First-principles data

Task: estimate the DFT-r2SCAN result for a Cd_Tl center in a sheet of CaTlI3 (substituted fraction x = 1/6).
Answer: substitution energy E_sub 1.35 eV

Task: estimate the MS-PBEl result for a P_As center in CaNi2SiAs in I4mm (substituted fraction x = 1/5) (remark: doubtful: it includes the strain energy of another functional's geometry).
Answer: substitution energy E_sub -0.32 eV

Q: What does r2SCAN+D3(BJ)-ATM+SOC give for a Li_Pd center (next to 8 Pd and 4 Ta) in TaPd7 in C2/m (substituted fraction x = 1/28) (remark: doubtful: it includes the strain energy of another functional's geometry)?
A: The substitution energy E_sub is 0.25 eV.

Task: estimate the DFT-HSE06 result for a Pt_Nb center in ferroelectric LiNbO3 (substituted fraction x = 1/8) (remark: doubtful: it includes the strain energy of another functional's geometry).
Answer: substitution energy E_sub 10.10 eV

Q: What does DFT-HSE06 give for an O_S center (site 2 of 3) in beta-LaS2 (substituted fraction x = 1/32)?
A: The substitution energy E_sub is -0.70 eV.

Q: What does vdW-DF-C09 give for a P_As center in AgIn3As2S2 in P-4m2 (substituted fraction x = 1/8) (remark: doubtful: it includes the strain energy of another functional's geometry)?
A: The substitution energy E_sub is 0.02 eV.

Task: estimate the DFT-HSE06 result for a Mo_Ni center in NiSi in Pmmn (substituted fraction x = 1/16) (remark: doubtful: it includes the strain energy of another functional's geometry).
Answer: substitution energy E_sub 0.98 eV

Task: estimate the DFT-HSE06 result for an Au_Ag center in HfZrAg in P4/nmm (substituted fraction x = 1/8) (remark: doubtful: it includes the strain energy of another functional's geometry).
Answer: substitution energy E_sub -0.72 eV

Task: estimate the DFT-HSE06 result for Hf substituting for Nb (next to 1 As and 5 P) in Nb2AsP in Pc (1 in 16) (remark: doubtful: it includes the strain energy of another functional's geometry).
Answer: substitution energy E_sub -0.06 eV

Q: What does DFT-r2SCAN give for a Cr_Ag center in AgAlTe2 in I-42d (substituted fraction x = 1/8)?
A: The substitution energy E_sub is 0.48 eV.

Task: estimate the DFT-PBEsol result for a Ge_Al center in ordered CuIn0.5Al0.5O2 in Imm2 (substituted fraction x = 1/4).
Answer: substitution energy E_sub 4.52 eV

Q: What does PET-OMat-S (machine-learned potential) give for a Cu_Pd center in Y2PdGa in P2_1/m (substituted fraction x = 1/8)?
A: The substitution energy E_sub is 1.34 eV.

Task: estimate the DFT-PBEsol result for Ga substituting for Si in Ag2ZnSiTe4 in I-42m (1 in 5) (remark: doubtful).
Answer: substitution energy E_sub -0.70 eV

Task: estimate the PET-OMat-S (machine-learned potential) result for an As_P center in BaPd2PSb in Fmmm (substituted fraction x = 1/6).
Answer: substitution energy E_sub 0.00 eV

Q: What does r2SCAN+D3(BJ)-ATM give for a Sn_Si center in HfPtSi in Pnma (substituted fraction x = 1/8) (remark: doubtful: it includes the strain energy of another functional's geometry)?
A: The substitution energy E_sub is 1.82 eV.

Q: What does MACE-MPA-0 (machine-learned potential) give for a S_Te center (site 1 of 3) in Sc4SiTe3 in P2/c (substituted fraction x = 1/12)?
A: The substitution energy E_sub is -1.17 eV.

Task: estimate the PBEsol+D3(BJ) result for a Mg_Sb center in BaAgSbSe3 in P2_1/m (substituted fraction x = 1/4) (remark: doubtful: it includes the strain energy of another functional's geometry).
Answer: substitution energy E_sub -1.51 eV

Task: estimate the DFT-PBEsol result for a Sb_Hg center in AgHg2AlS4 in I-42m (substituted fraction x = 1/8).
Answer: substitution energy E_sub 1.57 eV

Q: What does PBEsol+D3(BJ) give for Si substituting for Ge in Na2Ga2GeS6 in Fdd2 (1 in 4) (remark: doubtful: it includes the strain energy of another functional's geometry)?
A: The substitution energy E_sub is -1.18 eV.

Task: estimate the DFT-PBEsol result for Sn substituting for Ga (3-fold site) in SmCoGa5 in P4/mmm (1 in 20) (remark: not the ground state).
Answer: substitution energy E_sub 0.22 eV

Q: What does DFT-HSE06 give for an As_P center (next to 2 Al and 2 B) in ordered Ga0.5Al1.5BP3 in C2 (substituted fraction x = 1/18) (remark: doubtful: it includes the strain energy of another functional's geometry)?
A: The substitution energy E_sub is 0.29 eV.

Task: estimate the DFT-r2SCAN result for a C_N center (site 2 of 3) in Mg3CrN4 in Pmn2_1 (substituted fraction x = 1/16).
Answer: substitution energy E_sub 4.00 eV

Task: estimate the DFT-PBEsol result for an Au_Pb center in Cs2PbCrCl6 in I4/m (substituted fraction x = 1/4).
Answer: substitution energy E_sub 1.65 eV

Q: What does r2SCAN+SOC give for Al substituting for Ga (site 1 of 3) in Sr2Pt3AuGa4 in C222 (1 in 12)?
A: The substitution energy E_sub is -0.29 eV.